{"compound": "tetragonal Ta6OsRu", "space_group": "P4/mmm, no. 123", "method": "PBEsol", "volume [Å³ per atom]": 17}
{"compound": "Ag4Zn", "space_group": "C2/m", "system": "(100) surface, 9.5 Å film", "method": "HSEsol", "remark": "doubtful: it includes the strain energy of another functional's geometry", "surface energy [J/m²]": 1.2}